First-principles data

MgCu2In2S5 (Cc, monoclinic); PET-OMat-S (machine-learned potential); average volume per atom 22.0 Å3/atom
FeCo3Al2 (P4/mmm, tetragonal), -0.5% strain applied along the [001] axis; r2SCAN (remark: doubtful); magnetic moment 0.23 μB per atom